r²SCAN+rVV10 gives NbWSTe3 [P3m1] an a-axis length of 3.497 Å and a unit-cell parameter c of 13.79 Å.
r²SCAN gives Sn_Zn (next to 8 Al and 4 Zn) in Zn₃Al₅ [P2/m, No. 10] (1 in 12) an a-axis length of 4.891 Å, a cell parameter along the b axis of 2.804 Å, a unit-cell parameter c of 9.252 Å, a mean dopant-site bond length (CN = 12) of 2.911 Å and a per-atom volume change ΔV/V0 of 2.730 %.
PBEsol predicts that V substituting for Ti in SrTiO3 [Pm] (1 in 6) has an a-axis length of 3.875 Å, a cell parameter along the b axis of 3.879 Å, a unit-cell parameter c of 3.881 Å, a mean dopant-site bond length (CN = 6) of 1.905 Å and a per-atom volume change ΔV/V0 of -1.129 %.
PBE predicts that Al2O3 [Pbcn] has an a-axis length of 7.091 Å, a cell parameter along the b axis of 4.848 Å and a unit-cell parameter c of 4.988 Å.
PBEsol gives AlBNAs [R3m] an a-axis length of 3.249 Å, a unit-cell parameter c of 16.26 Å, a mass density of 4.248 g/cm^3, a mean nearest-neighbor separation of 1.791 Å and a minimum distance between any two atoms of 1.582 Å.
In the lab, YP (Fm-3m) shows a = 5.661 Å (NaCl type) and a density of 4.388 g/cm³ (X-ray). PBEsol predicts that YP [Fm3̄m, No. 225] has an a-axis length of 5.601 Å, a mass density of 4.532 g/cm^3, a mean nearest-neighbor separation of 2.800 Å and a minimum distance between any two atoms of 2.800 Å.
PBE gives Cu₂GaAlS₄ [I4̄, No. 82] an a-axis length of 5.349 Å and a unit-cell parameter c of 10.58 Å.
PBEsol gives CuAu-ordered Ga₀.₅In₀.₅P an a-axis length of 3.988 Å and a unit-cell parameter c of 5.690 Å.